DFT results

Within HSE06, Sr<sub>2</sub>OSe in P4/nmm, tetragonal is found to have a computed smallest direct band-gap energy E<sub>g</sub>,dir of 3.42 eV and a computed energy gap including spin-orbit interaction of 3.36 eV.